DFT results

We ran r2SCAN+rVV10 on InSrTl2I6 (R3) and found that its energy offset ΔE to the next same-spin valence band is 1.13 eV.
When Al15Fe9O32 (C2) is calculated with r2SCAN+U, the effective hole mass parallel to b is 18 m_e.
When Sr4GeTe5 (I4) is calculated with r2SCAN+rVV10, the pressure derivative of the band gap is -67.1 meV/GPa, the computed V(dE_g/dV) is 2.41 eV, the computed volume deformation potential of the minimum direct band gap is 2.03 eV and the bulk modulus (K) is 35.9 GPa.
When Ba3MnSn2O9 (P-3m1) is calculated with r2SCAN+U, the in-plane (ab) hole effective mass is 2.2 m_e and the m*_h,∥c is 2.2 m_e.
When C12H28Cs2MgN12O22 (P-1) is calculated with r2SCAN+rVV10, the VB1–VB2 splitting is 0.01 eV.
We ran r2SCAN on AlSc2CaO (P4/mmm) and found that its formation energy from the elements is -1.44 eV atom⁻¹.
We ran HSE06 on C7H7Cl2CuNO (P-1) and found that its computed bandgap energy is 3.12 eV.
When Sn2MnSr2O8 (C2/m) is calculated with r2SCAN + SOC, the magnetocrystalline anisotropy energy per unit volume is 0.022 MJ/m³ and the MCA energy is 0.025 meV per magnetic atom.